{"compound": "monoclinic HfO2", "space_group": "P21/c", "system": "Ca on Hf's site, charge -1, spin 1/2, about C1 symmetry", "method": "DD-PBE0 on HSE06 geometries", "remark": "this charge is never the stable one", "total net spin on calcium atoms [electrons]": 0.00, "total net spin on hafnium atoms [electrons]": -0.03, "total net spin on oxygen atoms [electrons]": 1.03}
{"compound": "amorphous In-Ga-Zn oxide (In:Ga:Zn = 1:3:6)", "system": "Ga atom (bonded to 4 O at 1.82 to 1.86 Å) (the higher in coupling of 2 such), defect-free, quenched sample 7", "method": "r²SCAN with semicore states", "remark": "such values missed their lab check; a learned potential made the glass", "⁷¹Ga C_Q [MHz]": 12.7}
{"compound": "Mg-doped 3C-SiC (F-43m) with 3.12% of the Si sites substituted (1.5×10²¹ cm⁻³)", "system": "periodically repeated neutral dopants, lattice constants fixed at the undoped r2SCAN values, no SOC", "method": "LAK on r²SCAN geometries", "remark": "not checked against measurements; its carriers are neither clearly free nor bound; the valence band edge is ill-defined", "theoretical first moment of the lowest minority-spin in-gap impurity band above the VBM [eV]": 0.16, "theoretical bottom of the lowest in-gap impurity band (minority spin) above the VBM [eV]": -0.03, "theoretical minority-spin lowest impurity band in the gap, top above the valence band maximum [eV]": 0.62, "electron filling of the lowest-energy minority-spin impurity band in the bandgap [%]": 93, "magnesium share of the lowest minority-spin impurity-derived band in the band gap [%]": 6, "contribution from atoms neighbouring the Mg impurity to the lowest-lying minority-spin defect band in the gap [%]": 49}
{"compound": "germanium (111) surface, fully hydrogen-terminated with one H per top Ge atom, after adsorbing 3.2 H per nm²", "system": "reaction 1/2 H2(g) → H(surface), surface unit cell of 1.25 nm²", "method": "HSE06//r²SCAN+rVV10", "remark": "r2SCAN+rVV10 missed its lab check on metals; a rebuilt layer, which a real surface needn't reach", "mean energy change of the reaction on going from zero to this coverage [eV]": 0.26, "avg. reaction energy, initial coverage 1.6 nm⁻², final coverage as stated [eV]": 0.12}
{"compound": "Al(CH₃)₃F(a) → Al(CH₃)₂F(a) + CH₃(a) on the platinum (111) surface", "method": "rev-vdW-DF2", "remark": "this method missed its lab check; a bond is so stretched that an adsorbate may be little more than its pieces", "reaction barrier measured from the adsorbed reactant [eV]": 0.15}
{"compound": "amorphous In-Ga-Zn oxide (In:Ga:Zn = 2:1:2)", "system": "O atom (bonded to 1 In, 1 Ga and 1 Zn at 1.80 to 2.10 Å), defect-free, quenched sample 5", "method": "r²SCAN with semicore states", "remark": "such values missed their lab check; a learned potential made the glass; the sign means little, as η is near 1", "¹⁷O quadrupolar coupling constant C_Q [MHz]": -3.45}
{"compound": "amorphous SiO2 with 4.1 F per nm²", "system": "etch step (*O)3SiF + FNO(g) → (*O)2SiF2 + *ONO (FNO breaking the Si-O back bond), at the Si that starts bonded to F at 1.56, O at 1.61, O at 1.62 and O at 1.64 Å, whose 1.64 Å bond breaks, 1.45 nm² cell", "method": "r²SCAN+rVV10", "remark": "not checked against measurements; one patch of a glass that a learned potential made; one site of one small amorphous model; the surface is metastable, as it has a lower form", "adsorption energy E_ads before reaction (negative = exothermic) [eV]": -0.45, "product energy relative to the separated reactants [eV]": -1.29}
{"compound": "gas-phase protolysis YCp3 + HI → YCp2I + CpH", "method": "r²SCAN-D4//ωB97X-D3(BJ)", "remark": "the same calculation in ωB97M-V missed its lab check on transition metals' reaction enthalpies", "heat of reaction ΔH at 298 K [kJ mol⁻¹]": -48.3}
{"compound": "cubic zinc-blende GaN with 4.17% of the cations substituted by Mg and 2.08% by Ta", "system": "relaxed lattice parameters and positions (zero stress), one Ga₄₅Mg₂TaN₄₈ SQS, no configurational averaging", "method": "r²SCAN+rVV10", "remark": "not checked against measurements", "total energy relative to the wurtzite structure [meV per formula unit]": 25.4}
{"compound": "amorphous In-Ga oxide (In:Ga = 1:2)", "system": "In atom (bonded to 5 O; 3.50 Å from the defect) at an O vacancy holding two H (charge +2; as one H on metal and a hydroxyl; the missing O was bonded to 2 In and 1 Ga; nearest metals Ga at 1.9 Å, In at 2.3 Å, In at 2.4 Å, In at 3.4 Å and Ga at 3.5 Å)", "method": "r²SCAN", "remark": "not checked against measurements; a learned potential made the glass; includes a lasting rearrangement of the glass; without the cell's charged background, about 0.2 eV higher per unit of positive charge; with the core hole its sign may differ", "initial-state indium 1s core-electron binding energy minus its mean value in the film without defects [eV]": 0.16, "initial-state In 1s core-level binding energy shift relative to the same atom in the defect-free structure [eV]": 0.03}
{"compound": "cubic Y2O3", "space_group": "Ia-3", "system": "Bi on Y's site, on the Y site with 6 O neighbours at a mean 2.28 Å, net spin 1 μB at charge -3 and 0 μB at charge -4", "method": "DD-r²SCAN + one-dimensional multiphonon theory with HSE06 coupling", "remark": "one charge is never the lowest (negative U); it has rearranged away from the named sites; the same atoms are lower as another defect; the repulsion is overstated; such values missed their lab check badly, and real capture can be far faster", "direct multiphonon electron capture cross-section at room temperature, charge state -3 [cm²]": 1.2e-22}
{"compound": "GaN capped with SiO₂ on its polar surfaces", "system": "N vacancy (charge +1; 1.3 Å into the GaN from the interface at the Ga face (0001) of GaN; nearest its centre are O at 0.1 Å, Ga at 2.0 Å and Ga at 2.0 Å) in a stack", "method": "PBEsol on HSE06 geometries", "remark": "atoms' shifts narrowly missed their lab check; one small model of the interface; atoms move off their sites", "defect-induced initial-state O 1s core-level shift for one atom 0.1 Å from the defect center [eV]": 2.87, "initial-state ΔBE(Ga 2p) due to the defect (avg. of 2 atoms, lower ΔBE of 2 site types 2.0 Å from defect center) [eV]": 0.64, "defect-induced ΔE_B(Ga 2p) (initial state, one atom 2.0 Å from the defect center, higher of 2 distinct values there) [eV]": 0.72, "defect-induced initial-state Ga 2p core-level shift for one atom 2.3 Å from the defect center [eV]": 1.20, "defect-induced initial-state O 1s core-level shift for one atom 3.0 Å from the defect center [eV]": 0.71, "defect-induced ΔE_B(N 1s) (initial state, averaged over 2 atoms 3.1 Å from the defect center) [eV]": 0.45}
{"compound": "gas-phase dissociative electron attachment e⁻ + La(SiMe3)Cl2 → La(SiMe3)Cl + Cl⁻", "method": "ωB97M-V//ωB97X-D3(BJ)", "remark": "not checked against measurements", "thermochemical threshold E_th(0 K) [eV]": 2.05}
{"compound": "oxygen in-diffusion at Ru(101̄1)", "system": "weakest-bound O_ads of 10 per cell (15.1 atoms nm⁻²), starting in the first 2.15 Å below the surface and ending 2.15–4.3 Å below it, both at minimum-energy sites, coadsorbates staying on the surface", "method": "rev-vdW-DF2", "remark": "not checked against measurements", "ZPE-uncorrected overall barrier [eV]": 2.30, "change in the energy barrier on including zero-point energy [eV]": -0.03, "pre-exp. factor (300 °C) [s⁻¹]": 9e+12}
{"compound": "reaction SiH3N(CH3)2* → N(CH3)2* + SiH3* on Si-terminated CoSi2(111) precovered with 4.0 (Cp) per nm²", "system": "1.49 nm² surface supercell", "method": "harmonic transition-state theory on optB88-vdW//rev-vdW-DF2", "remark": "the same calculation in rev-vdW-DF2 missed its lab check on clean surfaces' barriers; an adsorbed state may be short-lived; the layer has a lower arrangement that the search missed; the barrier may be too high, as the path starts above the reactants' lowest state; the barrier may be too low, as DFT didn't follow the whole path; may be too fast, as any rise to the separated fragments isn't counted", "log10 of the forward rate coefficient in s⁻¹ at 200 °C": -14.0, "log10 of the forward rate coefficient in s⁻¹ at 300 °C": -9.3, "log10 of the forward rate coefficient in s⁻¹ at 400 °C": -6.1}
{"compound": "alpha-Al₂O₃", "space_group": "R3̄c, No. 167", "system": "Al-site La next to a H interstitial defect, charge 0, spin 1/2, about C1 symmetry, nucleus: O with 4 Al at 1.85 to 1.98 Å and 1 H at 2.08 Å, 2.08 Å from the atom with the most spin", "method": "r²SCAN on HSE06 geometries", "remark": "this charge is never the stable one; in a test radical the isotropic part was over 25% off the all-electron value", "¹⁷O Fermi contact term [MHz]": -37.3, "anisotropic ¹⁷O hyperfine coupling constant b (A∥ = a + 2b) [MHz]": -8.63}
{"compound": "GaAs(110) (initially clean) + 8.9 HBr(ads) per nm²", "system": "surface unit cell of 1.35 nm²", "method": "HSE06//r²SCAN+rVV10", "remark": "a rebuilt layer, which a real surface needn't reach; r2SCAN+rVV10 missed its lab check on level shifts", "E_VBM − E_vac for the upper half of the slab [eV]": -5.66, "lowest unoccupied state in the upper half of the slab, referenced to the vacuum level [eV]": -3.70}
{"compound": "θ-TaN(0001), with a full layer of NH in the places of the next N", "system": "adsorbed product of the step N-TaCl4* + H → N-TaCl3* + HCl (earlier: TaCl5 binds at N-H and loses Cl as HCl), coverage 1.12 × 10¹⁴ cm⁻²", "method": "r²SCAN on r²SCAN+rVV10 geometries", "remark": "an idealized termination; the program warned about the relaxation's electronic state; the product may have lower forms", "work function after adsorption [eV]": 5.70}
{"compound": "free-standing (001) slab of monoclinic (P21/c) Hf₀.₅Zr₀.₅O₂ with 6 cation layers", "system": "Hf and Zr alternating by plane, 2×1 in-plane cell, bare surfaces, substitutional Be on Hf (1) and O vacancies (1) per 53 Å² cell, dopants in the outermost cation layer at the face with the lower undoped vacuum level", "method": "PBEsol on r²SCAN+rVV10 geometries", "remark": "not checked against measurements", "incorporation energy per Be dopant from wurtzite BeO, with monoclinic HfO₂ as by-product [eV per Be]": 0.467, "vacuum-level step of the doped film minus that of the undoped film (each as the originally higher-level face minus the other) [eV]": 0.23}
{"compound": "elementary step CHCHCHC* + O* → CCHCHC* + OH* on Rh(100)", "method": "r²SCAN+rVV10//rev-vdW-DF2", "remark": "the same calculation in rev-vdW-DF2 missed its lab check", "activation barrier from reactants adsorbed at infinite separation [eV]": 0.96}
{"compound": "Pt in place of one Zr atom 4.3 Å below the Si-terminated ZrSi2(021) surface", "system": "axes c < a < b", "method": "rev-vdW-DF2", "vertical position of Pt above the clean surface's outermost atoms [Å]": -4.90, "off-center displacement of Pt [Å]": 0.79, "shortest Pt–Si distance [Å]": 2.39, "Pt Bader charge [e]": -1.28, "Δr_max (host atoms) [Å]": 0.25}
{"compound": "hydroxylated rutile SnO2(110), with 4.7 terminal OH and 4.7 bridging OH per nm²", "system": "reaction O-H* + ZnEt2 → O-ZnEt* + C2H6 (first ligand exchange), 1.29 nm² cell", "method": "HSE06-D3(BJ)//r²SCAN+rVV10", "remark": "r2SCAN+rVV10 missed its lab check on barriers; charge probably enters the slab's conduction band, so it's sensitive to the k-mesh and method; its electronic state is in doubt; sensitive to the slab's thickness; the path was followed in a higher electronic state; the surface has already gained unpaired spins", "ΔE‡ (from the adsorbed state) [eV]": 0.36}
{"compound": "amorphous InGaZnO4 with 6.9 OH per nm²", "system": "band of the Si-Cl stretch of Cl bonded to Si (mixed with the Si-Si stretch of Si bonded to three Cl and Si; the higher in wavenumber of 2 such; one mode per cell) at the reacting site after the step O-H* + O-Si(SiCl3)Cl2* → (O)2Si(SiCl3)Cl* + HCl (earlier: Si2Cl6 binds at O-H and loses Cl as HCl; SiCl3 = trichlorosilyl), 1.2 nm² cell", "method": "rev-vdW-DF2", "remark": "one small patch, and a learned potential made the glass; the product may have lower forms", "average bond length for the stretching mode [Å]": 2.057}
{"compound": "sphalerite ZnTe", "system": "zinc divacancy, global-minimum configuration found for each charge state", "method": "DD-r²SCAN", "remark": "the pair may not be bound; not checked against measurements", "(-2/-3) triple acceptor level above the valence band [eV]": 1.08, "shift per unit pressure of the (-2/-3) defect level measured from the valence band edge, E_T − E_V [meV/GPa]": -52, "d(E_C − E_T)/dp, -2/-3 level [meV/GPa]": 158}
{"compound": "oxidative addition Pt(CH₂CHCH₂)₂(g) + CH₃CH₂I(g) → Pt(CH₂CHCH₂)₂(C₂H₅)I(g)", "method": "transition-state theory with Eckart tunneling on PBE0-D3(BJ)//ωB97X-D3(BJ)", "remark": "the same calculation in ωB97M-V missed its lab check on rates; may be far slower at low pressure; backside and radical paths weren't searched", "log10 rate constant (cm3 molecule-1 s-1, 100 °C, high-P limit)": -31.7, "log10 rate constant (cm3 molecule-1 s-1, 200 °C, high-P limit)": -28.0, "log10 rate constant (cm3 molecule-1 s-1, 300 °C, high-P limit)": -25.6, "log10 rate constant (cm3 molecule-1 s-1, 400 °C, high-P limit)": -24.0}
{"compound": "reaction Co(iPr-amd)2(g) + 17/10 SiH4(g) → Co(s) + 17/10 SiH3N(C(CH3)(NCH(CH3)2))(CH(CH3)2)(g) + 1/4 CH3CH2CH3(g) + 3/5 HCN(g) + 21/20 CH4(g)", "system": "iPr-amd: N,N'-diisopropylacetamidinate", "method": "ωB97M-V with measured sublimation enthalpies", "remark": "this method missed its lab check", "change in enthalpy on reaction, ΔH, at 298 K [eV]": -1.63}
{"compound": "aluminum and tantalum co-doped HfO₂, antipolar orthorhombic phase (Pbca), at 6.25% and 6.25% of cation sites, respectively", "system": "lattice-matched to the polar phase's (001) plane under 0% biaxial strain, own minimum-energy orientation, cation disorder from a single Hf₂₈Al₂Ta₂O₆₄ SQS", "method": "r²SCAN+rVV10", "V per cation [Å3]": 32.59, "average biaxial film stress σ_f (compressive negative) [GPa]": 3.2}
{"compound": "amorphous oxide of In and Ga in the atomic ratio 2:1", "system": "In atom (bonded to 6 O; 3.12 Å from the defect) at interstitial H (charge +1; as a hydroxyl; nearest metals In at 2.5 Å, In at 2.7 Å, Ga at 2.7 Å, In at 2.7 Å and In at 2.9 Å)", "method": "HSE06 on r²SCAN geometries", "remark": "such values missed their lab check, which had only other elements; a learned potential made the glass", "¹¹⁵In NMR quadrupolar coupling parameter C_Q [MHz]": -196}
{"compound": "amorphous oxide of Ga and Zn in the atomic ratio 5:1", "system": "O atom (neighbours Ga at 1.83 Å (which has 4 O), Ga at 1.90 Å (3 O), Zn at 1.99 Å (4 O); 3.01 Å from the defect) at an O vacancy (charge 0; the missing O was bonded to 2 Ga and 1 Zn; nearest metals Ga at 1.6 Å, Ga at 1.8 Å, Zn at 2.5 Å, Ga at 3.0 Å and Ga at 3.3 Å), spectrum broadened by 1 eV, photon energies calibrated using the experimental ZnO peak", "method": "r²SCAN with half a core hole", "remark": "such values missed their lab check; a learned potential made the glass", "O K-edge absorption threshold (taken at a cross-section of 0.25 Mb) [eV]": 531.90, "center of gravity of the O K-edge absorption from 528 to 548 eV [eV]": 539.21, "O K-edge NEXAFS peak position (1st of 3) [eV]": 535.0, "O K-edge absorption peak energy (2nd of 3 peaks) [eV]": 540.4, "O K-edge XANES peak position (peak 3 of 3) [eV]": 544.1}
{"compound": "zinc-blende AlAs", "system": "Al-site Ti, global-minimum configuration found for each charge state", "method": "r²SCAN", "remark": "not checked against measurements", "relaxation volume in charge state +1 with the Fermi level at the valence band maximum [Å3]": 3.7, "relaxation volume at charge +1, Fermi level at the bottom of the conduction band [Å3]": 0.5, "strain derivative of the defect formation energy, dE_f/dε, for biaxial tension in the (001) plane, q = +1, E_F at the VBM [meV/%]": -18, "strain coefficient of the formation energy for uniaxial stress along [110], tension positive, charge state q = +1, E_F = VBM [meV/%]": -9}
{"compound": "Cl atom migration along the coincidence-matched Ir(111)/TiN(111) heterointerface with Ti-terminated TiN", "system": "lattices matched 16:13 by surface cells, in-plane rotation 13.9°, TiN lattice strained to fit by 0.8% and 0.8%", "method": "PBEsol", "remark": "the same calculation in r2SCAN missed its lab check; an idealized interface", "solute segregation energy from the preferred site in bulk iridium (negative for binding) [eV]": -2.09}
{"compound": "gaseous SnCl3(acac)", "system": "name: (acetylacetonato)trichlorotin", "method": "G0W0@ωB97X-D3(BJ)//ωB97X-D3(BJ)", "remark": "not checked against measurements", "binding energy of occupied level 8, counted from the highest, with levels of like energy grouped [eV]": 12.4, "binding energy of occupied level 9, counted from the highest, with levels of like energy grouped [eV]": 12.8, "binding energy of occupied level 10, counted from the highest, with levels of like energy grouped [eV]": 13.2, "binding energy of occupied level 11, counted from the highest, with levels of like energy grouped [eV]": 13.6, "binding energy of occupied level 12, counted from the highest, with levels of like energy grouped [eV]": 14.4, "binding energy of occupied level 13, counted from the highest, with levels of like energy grouped [eV]": 14.7}